First-principles data

[hybrid DFT (HSE06)] baddeleyite-type HfO₂, Cuᵢ–Sn_Hf pair, charge 0, spin 1/2, about C1 symmetry, nucleus: Cu with 3 O at 1.97 to 2.03 Å, 1 Sn at 2.45 Å and 2 Hf at 2.75 Å, part of the defect, 2.45 Å from the atom with the most spin (remark: this charge is never the stable one): Voronoi atomic spin population ρ = 0.091 electrons, spin-up minus spin-down s occupation in the atom's PAW sphere = 0.010 electrons, local p-channel spin population (PAW-sphere projection) = 0.006 electrons, d-orbital spin population in the atom's PAW sphere = 0.049 electrons